PET-OMat-S (machine-learned potential) predicts that W3VCrN5 (R3m) (remark: not the ground state) has a cell volume per atom of 9.7 A^3/atom.